When BaPbZn2F8 [I-4] is calculated with r2SCAN meta-GGA, the calculated VBM–CBM gap is 5.4 eV. We ran r2SCAN meta-GGA on La3Pt3Al8 [#12] and found that its calculated VBM–CBM gap is 0.0 eV. We ran HSE06 hybrid DFT on Pd5Pt [#65] and found that its calculated VBM–CBM gap is 0.0 eV. When MnCoP2 [#26] is calculated with HSE06 hybrid DFT, the calculated VBM–CBM gap is 0.0 eV. We ran r2SCAN meta-GGA on Ge2O3F2 [P-1] and found that its calculated VBM–CBM gap is 2.3 eV. We ran r²SCAN+rVV10 on C28H32MnN10O8 [#2] and found that its calculated VBM–CBM gap is 1.9 eV. We ran HSE06 hybrid DFT on Rb3CuBr5 [#72] and found that its calculated VBM–CBM gap is 1.6 eV. We ran HSE06 hybrid DFT on C18H21N [#2] and found that its calculated VBM–CBM gap is 5.3 eV.